First-principles data

Cr4PdAlS8 in F-43m, spins parallel; WC; largest spin moment on one atom 2.637 μB
AlGa2N3 in C222; PET-OMAD-S (machine-learned potential); formation energy -0.90 eV per atom
Ge2Ni in C2/m; PET-OMat-S (machine-learned potential); bulk modulus 103 GPa
BaPbSr in P4/nmm; N12; elastic constant C44 7.70 GPa; Poisson's ratio (Hill average) 0.276; longitudinal speed of sound in a polycrystal 2.448 km/s; transverse speed of sound in a polycrystal 1.361 km/s; elastic Debye temperature 128.4 K
Cu2O4Sn in C2/m; DFT (PBEsol); net magnetic moment 0.29 μB per atom
C7H6ClNO4S in P-1, -1.5% axial strain in the [001] direction; HSE12 (remark: doubtful: the cell may not be fully relaxed); calculated smallest direct gap 3.984 eV
Ag5Cu3 in P2/m, +1.6% biaxial strain in the (001) plane; r2SCAN meta-GGA; longest distance from Cu to its first shell of neighbours 3.220 Å; strain normal to the (001) plane -2.068 %
Al5Co2Ti in I4/mmm; HSE06 hybrid DFT; bulk modulus 142 GPa
Fe2La3O3P2 in I4/mmm, +3% shear deformation between [100] and [001]; r2SCAN meta-GGA; mean distance to the nearest neighbour 2.214 Å; shortest distance from P to its first shell of neighbours 1.853 Å; longest distance from P to its first shell of neighbours 1.853 Å
Br4Si in C2/c, pressurized to 8 GPa; DFT-LDA (remark: doubtful); hole mass (harmonic mean over directions) 1.002 m_e
Bi2SSeTe in Pm; N12-SX; calculated smallest direct gap 0.868 eV
In3Ga4AlAs8 in Pm; DFT-LDA; volume 24.2 Å³ per atom